DFT results

Sc substituting for Al in PdAl2 (Fm-3m) (1 in 16) was studied in SevenNet-0 (machine-learned potential), where its ΔE_sub equals -0.14 eV. La substituting for Lu in LuPo (Fm-3m, #225) (substituted fraction x = 1/16) was studied in PET-MAD-S 1.6 (machine-learned potential), where its ΔE_sub equals -1.59 eV. Br substituting for Te (next to 2 Sb and 1 Sc) in ScSbSe2Te (P1, #1) (substituted fraction x = 1/6) was studied in PET-OMat-S+D3(BJ) (machine-learned potential), where its ΔE_sub equals -0.48 eV. Au substituting for Cu in Nb3Mo3CuAl (R3, #146) (substituted fraction x = 1/4) was studied in r²SCAN+SOC (remark: doubtful: it includes the strain energy of another functional's geometry), where its ΔE_sub equals -0.78 eV. Within DFT (r2SCAN), Hf substituting for Ti in TiV (P4/nmm) (1 in 16) is found to have a ΔE_sub of 0.17 eV. Within r²SCAN+rVV10, Ni substituting for Co in CaCoGa4 (P21/m, #11) (substituted fraction x = 1/4) is found to have a ΔE_sub of -0.75 eV. Within r²SCAN+SOC, Y substituting for Zr in LiZrPdAl (F-43m, #216) (substituted fraction x = 1/8) is found to have a ΔE_sub of 0.40 eV. Within DFT (r2SCAN), Pt substituting for Ru (7-fold site) in Ru3Co4Ge2Si2 (P3m1) (1 in 9) is found to have a ΔE_sub of -0.58 eV. Within DFT (LDA), C substituting for N in perovskite LaZrNO2 (substituted fraction x = 1/8) (remark: doubtful: it includes the strain energy of another functional's geometry) is found to have a ΔE_sub of 4.79 eV. Within WC, Se substituting for S (2-fold site) in NaH2S2O4 (C2, #5) (substituted fraction x = 1/8) (remark: doubtful: it includes the strain energy of another functional's geometry) is found to have a ΔE_sub of 0.38 eV. Within DFT (PBEsol), S substituting for N in LaHfNO2 (I212121, #24) (substituted fraction x = 1/6) is found to have a ΔE_sub of 1.50 eV. Sb substituting for Se (site 1 of 2) in ordered CdS0.25Se0.75 (Pmn21, #31) (substituted fraction x = 1/12) was studied in DFT (PBEsol), where its ΔE_sub equals 2.33 eV. O substituting for N in Hf2InN (R-3m, #166) (substituted fraction x = 1/7) was studied in WC (remark: doubtful: it includes the strain energy of another functional's geometry), where its ΔE_sub equals -0.30 eV. Within DFT (r2SCAN), Cd substituting for Ga in Y5Ru2Ga (Fmmm) (1 in 4) is found to have a ΔE_sub of 0.54 eV. Within DFT (PBEsol), Cl substituting for Se in Y4AsSe3 (Pm-3m, #221) (substituted fraction x = 1/12) is found to have a ΔE_sub of 1.16 eV. Within SevenNet-l3i5 (machine-learned potential), As substituting for Pd in TaPd (P4/nmm) (1 in 16) is found to have a ΔE_sub of 0.49 eV. Si substituting for Sb (8-fold site) in Nb2AlSb3 (P-4m2, #115) (substituted fraction x = 1/24) was studied in SG4, where its ΔE_sub equals -0.79 eV. Mg substituting for In in Yb3InC (Pm-3m, #221) (substituted fraction x = 1/8) was studied in MACE-MPA-0 (machine-learned potential), where its ΔE_sub equals 0.88 eV. Within DFT (r2SCAN), Mn substituting for Mo in V2MoCr (Fm-3m, #225) (substituted fraction x = 1/8) is found to have a ΔE_sub of -0.08 eV. Ga substituting for Si (site 3 of 8) in Si8CGe7 (Pm) (1 in 16) was studied in DFT (LDA) (remark: doubtful: it includes the strain energy of another functional's geometry), where its ΔE_sub equals 0.45 eV. Within r²SCAN+rVV10+SOC, Al substituting for Ga (site 2 of 5) in Y2PdGa7 (P-4m2, #115) (substituted fraction x = 1/28) (remark: doubtful: it includes the strain energy of another functional's geometry) is found to have a ΔE_sub of -0.02 eV. Within DFT (r2SCAN), P substituting for C (site 4 of 6) in Ta4NbV3C8 (Pmm2, #25) (substituted fraction x = 1/16) is found to have a ΔE_sub of 2.01 eV. Within PET-MAD-S 1.6 (machine-learned potential), Sn substituting for Sb in a sheet of Cu2Sb2S5 (1 in 8) (remark: doubtful: the cells may differ in a second way, such as a distortion that only some of them made, so their differences needn't come from the stated change) is found to have a ΔE_sub of -0.62 eV. Within hybrid DFT (HSE06), Sb substituting for As in wurtzite GaAs (substituted fraction x = 1/24) (remark: doubtful: it includes the strain energy of another functional's geometry) is found to have a ΔE_sub of 0.64 eV. Within PET-MAD-S 1.6 (machine-learned potential), As substituting for Te in Cd2HgSeTe2 (C2, #5) (substituted fraction x = 1/8) is found to have a ΔE_sub of 0.93 eV. Pb substituting for Ga in ordered AgGaS1.5Te0.5 (C2, #5) (substituted fraction x = 1/8) was studied in PET-OMat-S (machine-learned potential), where its ΔE_sub equals 1.28 eV. Mo substituting for Nb in NbRu2Pt (P4/mmm, #123) (substituted fraction x = 1/8) was studied in SOGGA (remark: doubtful: it includes the strain energy of another functional's geometry), where its ΔE_sub equals 0.87 eV. I substituting for Cl (3-fold site) in CsBeCl3 (C2/m, #12) (substituted fraction x = 1/18) was studied in hybrid DFT (HSE06), where its ΔE_sub equals 1.25 eV. Within DFT (r2SCAN), La substituting for Y in Y2PdGa (Fm-3m, #225) (substituted fraction x = 1/16) is found to have a ΔE_sub of 0.39 eV. Within optB88-vdW, Te substituting for Sb (site 5 of 6) in Ga5AlSb6 (Pm) (1 in 12) (remark: doubtful: it includes the strain energy of another functional's geometry) is found to have a ΔE_sub of 0.00 eV. Zr substituting for Ti in TiSi2C3 (P3m1, #156) (substituted fraction x = 1/9) was studied in DFT (PBEsol), where its ΔE_sub equals 0.59 eV. Cs substituting for Rb in RbF2 (I4/mmm, #139) (substituted fraction x = 1/8) was studied in PET-MAD-S 1.6 (machine-learned potential), where its ΔE_sub equals 0.00 eV.